HSE06 gives interstitial Ar in orthorhombic HfO<sub>2</sub> (space group Pca2<sub>1</sub>) a nearest-neighbor Ar-Hf distance (charge state +4) of 2.43 Å, a nearest-neighbor Ar-O distance (charge state 0) of 2.39 Å and a nearest-neighbor Ar-O distance (charge state -2) of 2.39 Å.